Simulation summary

With DFT (r2SCAN), we obtain for orthorhombic La3Ca3Si4 (Amm2) a bulk elastic modulus of 54 GPa. With DFT (r2SCAN), we obtain for orthorhombic InMg2Ca8 (Imm2) an absolute value of the nuclear quadrupole coupling constant of indium of 140 MHz and a highest nuclear quadrupole resonance frequency of indium of 23.4 MHz. With DFT (r2SCAN), we obtain for orthorhombic Ga3Cu4Ca2 (Cmce) an average Ca Bader charge of 1.34 e, an average Cu Bader charge of -0.48 e and an average Ga Bader charge of -0.25 e. With DFT (r2SCAN), we obtain for trigonal In2Au5Sb2 (P-3m1) a bulk elastic modulus of 87 GPa. With DFT (r2SCAN), we obtain for CaCdP2O7 (P-1) an average Bader volume per Ca atom of 12.2 Å3, an average Bader volume per Cd atom of 14.2 Å3, an average Bader volume per P atom of 2.8 Å3 and an average Bader volume per O atom of 14.6 Å3. With r2SCAN+U, we obtain for trigonal Ni2CaK3F9 (P-3m1) a Néel temperature TN of 42 K, a TMF of 119 K, a TCW of -123 K, a bandwidth of spin-wave excitations of 30 meV and a largest spin-wave velocity of 11 km/s. With DFT (r2SCAN), we obtain for tetragonal InHf2Mg (P4/mmm) a volume-normalized absorption cross section of a small nanosphere in water (400–700 nm) of 18 μm²/μm³ and a volume-normalized absorption cross section of a small nanosphere in water (700–1350 nm) of 6.9 μm²/μm³. With DFT (r2SCAN), we obtain for Fe6AlSi5 (Immm) a shear modulus μ of 167 GPa, a modulus of elasticity of 414 GPa, a negative ratio of transverse to axial strain of 0.24, a density of 6.77 g cm⁻³, a bulk modulus (K) of 268 GPa and an AU of 0.01. Calculations on CaSn2Ge (P4/mmm) with DFT (r2SCAN) yield a main component Vzz of the EFG tensor at Ge of 9.45 ×10²¹ V/m², an asymmetry parameter of the electric field gradient at Ge of 0.00, an absolute value of the nuclear quadrupole coupling constant of germanium of 44.8 MHz and a highest nuclear quadrupole resonance frequency of germanium of 7.47 MHz. With hybrid DFT (HSE06), we obtain for RbCoBr2F (P21/m) a calculated Eg of 4.10 eV. With r2SCAN+rVV10, we obtain for triclinic CuC5NH3I4 (P-1) an effective electron mass at 16° to the c direction of 0.54 mₑ, a conduction-band effective mass 17° off the bc-plane normal of 6.8 mₑ and an effective electron mass along b* of 43 mₑ. With r2SCAN shifted to the HSE06 gap + SOC, we obtain for Tl3WO3F3 (R3) a refractive index perpendicular to the c axis at 589 nm of 2.15 and a refractive index along the c axis at 589 nm of 2.04. Calculations on monoclinic TbPm2Li3Se6 (C2/m) with DFT (r2SCAN) yield a heat of formation of -1.94 eV/atom. With hybrid DFT (HSE06), we obtain for Ba2Mg2Bi3 (C2/m) a calculated Eg of 0.45 eV. With DFT (r2SCAN), we obtain for L12 Pd3V a lightness (L*) of 82, a color coordinate a* of -2, a CIELAB b* (+ yellow, − blue) of 3 and a CIE 1976 a,b chroma of 3. Calculations on TaNbCTe2 (P3m1) with r2SCAN+rVV10 yield a 5d orbital population per Ta atom (occupied states) of 3.9, an occupied Ta 5d band centre relative to EF of -3.66 eV, a 4d orbital population per Nb atom (occupied states) of 4.2, an occupied Nb 4d band centre relative to EF of -3.39 eV, a 2p orbital population per C atom (occupied states) of 3.3 and an occupied C 2p band centre relative to EF of -4.60 eV.